## BaSr4In2Bi in I4/mcm
r2SCAN+rVV10 results
net magnetic moment μ: 0.1 μB/atom

## NaBF4 (sodium tetrafluoroborate) in P3_121
GGA-PBE results
net magnetic moment μ: 0.0 μB/atom

## MnB in I41/amd
r²SCAN results
net magnetic moment μ: 1.1 μB/atom
experiment: MnB (Pnma): saturation moment per atom 0.96 μB (0 K)

## Hg9O6Br2 in P-1
r2SCAN+D4 results
net magnetic moment μ: 0.0 μB/atom

## Th4Ni3Pt in Amm2
r²SCAN results
net magnetic moment μ: 0.0 μB/atom

## Ni2WSi in P3m1
r²SCAN results
net magnetic moment μ: 0.1 μB/atom

## antifluorite Be2Si
HSEsol results
net magnetic moment μ: 0.0 μB/atom

## K3O(N3) in P4/mmm
r2SCAN+rVV10 results
net magnetic moment μ: 0.0 μB/atom